First-principles data

Within DFT-r2SCAN, In solute at the Σ13 (320)/[001] symmetrical tilt grain boundary of fcc Cu (substitutional at the most open Cu site, one solute per 0.69 nm²) (remark: this method missed its lab check) is found to have an energy of the segregated solute minus that of the solute on a substitutional site in bulk Cu of -0.96 eV.